Formula & Method & Titanium-nitrogen distance in the activated complex (bond being broken) [Å] & Absolute value of the transition-state imaginary frequency, frozen slab [cm⁻¹] & Bader charge on the adsorbate in the transition state (net) [e] & E$_{ZPE}$(TS) − E$_{ZPE}$(IS) [eV] \\
\hline
Ti(NH$_3$)F$_4$* fragmentation step giving TiF$_4$* + NH$_3$* on a TiN(100) slab with an N/Ti mixed termination & rev-vdW-DF2 & 3.59 & 165 & -0.75 & -0.04 \\